DFT results

[r²SCAN+rVV10 with HSE06 band edges] Pm-3m CsPbF3(110) on P63/mmc BN(0001): E_c(CsPbF3) - E_c(BN) = -1.03 eV
[r²SCAN+rVV10 with HSE06 band edges] P2_1/c Bi2O3(10-1)/Fm-3m PbS(111) (remark: this method missed its lab check): E_c(Bi2O3) - E_c(PbS) = 0.57 eV
[r²SCAN+rVV10 with HSE06 band edges] R-3m Ba3P2O8(0001)/P4/nmm BiOBr(001) (remark: this method missed its lab check): E_c(Ba3P2O8) - E_c(BiOBr) = 6.67 eV
[r²SCAN+rVV10 with HSE06 band edges] I-42d MgGeP2(001) on P-4m2 InGaP2(001) [zincblende (100)] (remark: not checked against measurements): E_c(MgGeP2) - E_c(InGaP2) = -0.02 eV